Computed values

Formula & Symmetry & Theory & Result \\
\hline
Zn$_{2}$CuTlBr$_{6}$ & C2/c & r2SCAN+rVV10 & principal EFG component V$_{zz}$ at the Tl site 7.83 ×10²¹ V/m²; EFG asymmetry parameter η at the Tl site 0.30; principal EFG component V$_{zz}$ at the Cu site -5.89 ×10²¹ V/m²; EFG asymmetry parameter η at the Cu site 0.47; modulus of the copper nuclear quadrupole coupling e²Qq/h 31.3 MHz; position of the highest-frequency peak in the copper NQR spectrum 16.2 MHz \\
PaGdTe$_{4}$ & Imm2 & r2SCAN+rVV10 & DOS(E$_{F}$) (with SOC) 0.19 per eV per atom \\
orthorhombic RbDy$_{2}$CuS$_{4}$ & Cmcm, no. 63 & r²SCAN & hole effective mass along [100] 0.49 m_e; effective mass of holes in the c direction 1.6 m_e; hole effective mass along the b axis 5.1 m_e \\
CdSrBaSb$_{2}$ & Cmc2$_{1}$ & r2SCAN+rVV10 & E$_{f}$ -1.08 eV/atom \\
Pd$_{4}$Ti$_{3}$As$_{4}$ & Pm & r²SCAN & bulk modulus B 138 GPa \\
Sn$_{4}$Ni$_{2}$Co & R$\bar{3}$m & r²SCAN & Co 3d PDOS at E$_{F}$ (states/eV/Co atom) 0.95; Ni 3d PDOS at E$_{F}$ (states/eV/Ni atom) 0.39; Sn 5s PDOS at E$_{F}$ (states/eV/Sn atom) 0.050; Sn 5p PDOS at E$_{F}$ (states/eV/Sn atom) 0.21 \\
Ta2B & I4/mcm & r²SCAN & DOS(E$_{F}$) (with SOC) 0.44 per eV per atom; cohesive energy including spin-orbit coupling 7.67 eV/atom \\
K$_{5}$Fr$_{2}$O$_{2}$Cl$_{3}$ & I4/mmm & r2SCAN+rVV10 shifted to the HSE06 gap & refractive index perpendicular to the c axis at 589 nm 1.67; refractive index along the c axis at 589 nm 1.86 \\
Zn$_{2}$Pd$_{2}$Ba & I4/mmm & r²SCAN & reflectance (λ = 450 nm) 44 %; reflectance (λ = 550 nm) 59 %; reflectance (λ = 633 nm) 61 %; reflectance (λ = 650 nm) 61 % \\
Li2Sr2ZrS5 & C2/m & r²SCAN & Li–S nearest-neighbor distance 2.36 angstrom; Zr–S nearest-neighbor distance 2.53 angstrom; Sr–S nearest-neighbor distance 2.95 angstrom \\
Cs2Bi2US6 & C2/m & r2SCAN+rVV10 & mean atoms-in-molecules (AIM) charge on Cs 0.82 e; mean atoms-in-molecules (AIM) charge on Bi 1.38 e; mean atoms-in-molecules (AIM) charge on U 2.12 e; mean atoms-in-molecules (AIM) charge on S -1.09 e \\
IrNiCo$_{2}$ & P2/m & r²SCAN & mean atomic volume 11.8 A^3/atom \\
AuRaF$_{6}$ & P$\bar{1}$ & r²SCAN & mean Bader atomic volume of radium 26.6 Å^3; mean Bader atomic volume of gold 13.1 Å^3; mean Bader atomic volume of fluorine 14.0 Å^3 \\
RuHfInO$_{6}$ & P4$_{2}$nm & r²SCAN & m$_{n}$* parallel to the (001) plane 1.9 m_e; electron mass parallel to the c-axis 1.3 m_e \\
LiAu2Zn2 & C2/m & r²SCAN & calculated E$_{gap}$ with SO coupling 0.00 eV \\
Ra2Mn(OH)6 & P21/c & r2SCAN+U & hole effective mass along the b axis 9.5 m_e; hole effective mass at 8° from the c* axis 38 m_e; hole mass 8° off the a-axis 47 m_e \\
Os$_{4}$Zr$_{11}$ & Fm$\bar{3}$m & r²SCAN & electron occupation of the 4d subshell per zirconium atom 3.0; centre of gravity of the occupied Zr 4d states with respect to the Fermi energy -1.94 eV; electron occupation of the 5d subshell per osmium atom 7.0; centre of gravity of the occupied Os 5d states with respect to the Fermi energy -2.68 eV \\
NiMn5(PO4)6 & R3 & r2SCAN+U & P–O nearest-neighbor distance 1.48 angstrom; Mn–O nearest-neighbor distance 1.82 angstrom; Ni–O nearest-neighbor distance 1.97 angstrom \\
PaSrLi$_{2}$Br$_{8}$ & P$\bar{1}$ & r2SCAN+rVV10 & ΔE$_{hull}$ 52 meV/atom; cohesive energy of the solid 3.84 eV/atom; density ρ 4.16 g/cm3; energy of formation including the spin-orbit interaction -1.841 eV/atom \\
AmFrSe$_{4}$ & P4/nbm & r2SCAN+rVV10 & Am magnetic moment 6.12 μ_B; Se magnetic moment -0.06 μ_B \\
ScAs$_{3}$O$_{9}$ & Cc & r²SCAN & hole effective mass at 9° from the a* axis 2.7 m_e; hole band mass in a direction inclined at 9° to [001] 11 m_e; hole effective mass along the b axis 19 m_e \\
YFO (YFeO$_{3}$) & C2/m & r2SCAN+U & Fe–O nearest-neighbor distance 1.94 angstrom; Y–O nearest-neighbor distance 2.18 angstrom \\
KP2TeO8 & P-3 & r²SCAN & saturation magnetization 0.067 T \\
C$_{10}$H$_{10}$N$_{4}$NiS$_{4}$ & C2/c & r2SCAN+rVV10 & ΔE$_{hull}$ 249 meV/atom; cohesive energy of the solid 4.70 eV/atom; density ρ 1.74 g/cm3 \\
Zn$_{3}$MgCa$_{2}$ & R$\bar{3}$m & r²SCAN & mean atoms-in-molecules (AIM) charge on Ca 1.27 e; mean atoms-in-molecules (AIM) charge on Mg 1.14 e; mean atoms-in-molecules (AIM) charge on Zn -1.23 e \\
Sc3AuZn2 & P4/mmm & r²SCAN & mean Bader atomic volume of scandium 11.9 Å^3; mean Bader atomic volume of gold 28.4 Å^3; mean Bader atomic volume of zinc 24.2 Å^3 \\
Ti$_{5}$Hf & Immm & r²SCAN & σ$_{abs}$/V for a small spherical nanoparticle in water at λ = 400–700 nm 12 μm²/μm³; σ$_{abs}$/V for a small spherical nanoparticle in water at λ = 700–1350 nm 3.9 μm²/μm³ \\
Pb$_{3}$Y & Pm$\bar{3}$m & r²SCAN & Y 4d PDOS at E$_{F}$ (states/eV/Y atom) 0.70; Pb 6s PDOS at E$_{F}$ (states/eV/Pb atom) 0.095; Pb 6p PDOS at E$_{F}$ (states/eV/Pb atom) 0.51 \\
Sr6PdAu3 & P21/m & r²SCAN & free-carrier plasma frequency 2.15 eV; √⟨v_F²⟩ 3.03 ×10⁵ m/s; bulk resistivity × electron mean free path 35.0 ×10⁻¹⁶ Ω m²; minimum unscreened plasma frequency 2.07 eV; ω$_{p}$,max 2.27 eV; ρλ along the most favorable axis 32.1 ×10⁻¹⁶ Ω m² \\
Cu$_{13}$Ge$_{3}$MoS$_{16}$ & P$\bar{4}$3n & r²SCAN & interband part of Im ε(ω) at a photon energy of 3 eV 5.4; interband part of Im ε(ω) at a photon energy of 5 eV 6.9 \\
MgRh4Sn6 & I-42m & r²SCAN & D(E$_{F}$) 0.24 per eV per atom \\
SrOs2P2 & I4/mmm & HSE06 & calculated energy band gap 0.00 eV \\